compound  space group  theory  volume [Å³ per atom]
Sn2Cu3Ag3  #25  AM05  16.4